Within RPBE//r2SCAN+rVV10, the reaction GeH4(g) + Cl* → H* + GeH3Cl(g) (exchange with a surface group; the two bonds swap partners) at a surface Si atom on Si(001) surface with a 2×1 surface unit cell and Cl termination (2.36 nm² simulation cell) (remark: not checked against measurements) is found to have an adsorption energy before reaction (negative if bound) of 0.12 eV, a reaction energy (from the separated reactants to the separated products) of 0.03 eV, a reaction energy (from the separated reactants to the adsorbed products, before desorption) of 1.03 eV and a desorption energy of the gaseous product of -1.00 eV.